Crystal & Space group & Case & Method & Remark & Result \\
\hline
(Si, Ti):ZrO$_{2}$, antipolar orthorhombic Pbca, Si/(all cations) = 3.12%, Ti/(all cations) = 3.12% & - & zero external stress, random alloy modelled by one Zr$_{30}$SiTiO$_{64}$ SQS & GGA-PBEsol & not checked against measurements; the polar phase is strongly distorted & energy relative to the polar Pca21 phase 1.7 meV per formula unit \\
gas-phase dissociation CrO2Et2 → Cr(O)Et2 + O & - & - & PBE0-D3(BJ)//ωB97X-D3(BJ) & not checked against measurements; the double hybrid and the other functionals disagree & bond dissociation energy at 0 K 4.92 eV \\
reaction Sc(Me-amd)Cp2(g) + 15/8 SiH2Cl2(g) → ScSi(s) + 5/2 CpH(g) + 7/8 SiHCl3(g) + 3/2 HCN(g) + 17/8 H2(g) + 1/4 N2(g) + 9/8 HCl(g) & - & Me-amd: N,N'-dimethylacetamidinate & rev-vdW-DF2 & this method missed its lab check, putting depositions too far uphill & electronic reaction energy 6.72 eV; reaction free energy with each gas at 1 bar (200 °C) 2.57 eV; reaction free energy with each gas at 1 bar (300 °C) 1.83 eV; reaction free energy with each gas at 1 bar (400 °C) 1.10 eV \\
Gd-doped layered hexagonal GaN (33.3% of cation sites, layers held flat) & - & -3% biaxial strain relative to the wurtzite phase's (0001) plane, one Ga$_{32}$Gd$_{16}$N$_{48}$ SQS cell & r²SCAN & not checked against measurements & energy relative to the wurtzite film 401.0 meV per formula unit \\
low quartz (SiO$_{2}$) & - & zirconium–hydrogen defect pair ($\mathrm{Zr_{Si}}$–$\mathrm{H_{i}}$), net spin moment: 1 μB for charge 0, 0 μB for charge -1, metastable defect configuration for charge -1 & r²SCAN & one charge is never the lowest (negative U); such values missed their lab check & relaxation energy (charge 0, from the geometry of charge -1) 2.85 eV; relaxation energy (charge -1, from the geometry of charge 0) 2.49 eV \\
Cp adsorbed on Pt(111) & - & - & RPBE//rev-vdW-DF2 & the same calculation in rev-vdW-DF2 missed its lab check & formation energy (against CH4(g) and H2(g)) 5.93 eV \\
Zn$_{2}$SiO$_{4}$ (amorphous) & - & reaction Si-O + NH3 → Si-NH2 + H-O of one molecule with one Si-O bond, at one 1.63 Å bond of the attacked SiO4 unit, selected for low transition-state energy, the leaving O bound to 1 Si and 2 Zn at 112° and 141° from the bond & transition-state theory on r2SCAN+rVV10 & not checked against measurements; a learned potential made the glass; other bonds change too; the search is unsure in glasses with a metal; includes the molecule's move from another atom, where it may react more easily; rough, as the saddle's unstable mode wasn't resolved; the attacked bond doesn't fully break; no tunnelling or back reaction & log10 of the rate constant in s⁻¹ (once the molecule is beside the bond, 400 °C) 2.7; log10 of the rate constant in s⁻¹ (once the molecule is beside the bond, 900 °C) 7.2 \\
C & Fd-3m & magnesium–oxygen defect pair ($\mathrm{Mg_{C}}$–$\mathrm{O_{C}}$), charge +1, spin 3/2, about Cs symmetry, nucleus: C with 3 C at 1.50 to 1.51 Å and 1 Mg at 2.04 Å, 4.27 Å from the atom with the most spin & PBEsol on HSE06 geometries & the ground state is unsure & isotropic ¹³C hyperfine coupling a 28.1 MHz; axial ¹³C hyperfine coupling b (A∥ = a + 2b) 12.8 MHz; net spin on the atom (in its Voronoi cell) 0.340 electrons \\
bare (010)-oriented β-Ga$_{2}$O$_{3}$ surface & - & band of the symmetric N-C stretch of CH3 bonded to N (one mode per cell) at the reacting site after the step SiMe3(NMe2) → SiMe3* + NMe2*, cell area 1.4 nm² & rev-vdW-DF2 & not checked against measurements; the product may have lower forms & infrared intensity (per cell, field normal to the surface) 33 km/mol \\
TaN & Fm-3m & freestanding 0.65-nm-diameter nanowire oriented along the [111] direction, 24 atoms per unit cell, composition Ta$_{12}$N$_{12}$ & RPBE on rescaled r2SCAN geometries & this method missed its lab check on elements' work functions; partly reconstructed from the ideal cut; counted from a Fermi level inside its gap & work function 3.28 eV \\
amorphous oxide of In and Ga in the atomic ratio 1:2 & - & O atom (bonded to 3 Ga; 2.81 Å from the defect) at an O vacancy with two H 3.5 and 4.1 Å away (charge 0; as two H on metals; the missing O was bonded to 1 In and 2 Ga; the metals nearest to the vacant site are Ga at 2.0 Å, In at 2.0 Å, Ga at 2.3 Å, In at 3.0 Å and In at 3.5 Å) & LAK on r2SCAN geometries & such values missed their lab check; a learned potential made the glass & quadrupole coupling C_Q of ¹⁷O 6.03 MHz \\
partially Cl-substituted Ge(100)-(2×1):H (one H per dimer atom, 6.3 H nm⁻² exchanged for Cl) & - & reaction H(surface) + HCl(g) → Cl(surface) + H2(g), 1.28 nm² surface cell & RPBE//r2SCAN+rVV10 & r2SCAN+rVV10 missed its lab check on metals & mean reaction energy (from zero up to this coverage) -0.44 eV; mean reaction energy (from 4.7 per nm² up to this coverage) -0.35 eV \\
baddeleyite-type HfO$_{2}$ & - & hafnium-site silver, charge +2, spin 1/2, about C1 symmetry, nucleus: Hf with 7 O at 2.01 to 2.28 Å, 2.2 Å from the atom with the most spin, mean of 2 alike & r2SCAN on HSE06 geometries & the isotropic part lacks core polarization & isotropic ¹⁷⁷Hf hyperfine coupling a -14.5 MHz; axial ¹⁷⁷Hf hyperfine coupling b (A∥ = a + 2b) 0.74 MHz \\
adsorbed Mn cluster of size n = 5 on Ir(111) & - & unreacted with the surface & GGA-PBEsol & the same calculation in r2SCAN+rVV10 missed its lab check & energy of the heaped or upright form less the flat-lying form 1.45 eV \\
amorphous mixed oxide of indium, gallium and zinc in the atomic proportions 2:1:1 & - & O atom (neighbours Ga at 1.80 Å (which has 4 O), In at 2.09 Å (6 O), In at 2.19 Å (5 O)), pristine, quenched model 7, 1 eV broadening, energies calibrated against the measured ZnO peak & LAK with a full core hole on r2SCAN geometries & not checked against measurements; a learned potential made the glass & peak cross-section of the O K-edge absorption (1st of 3 peaks) 1.06 Mb; peak cross-section of the O K-edge absorption (2nd of 3 peaks) 0.67 Mb; peak cross-section of the O K-edge absorption (3rd of 3 peaks) 0.67 Mb \\
the reactant complex of the gas-phase protolysis TaI5 + CH3CH2OH → Ta(CH3CH2O)I4 + HI & - & singlet & PBE0-D3(BJ)//ωB97X-D3(BJ) & not checked against measurements & enthalpy at 298 K relative to the separated reactants -75.5 kJ/mol \\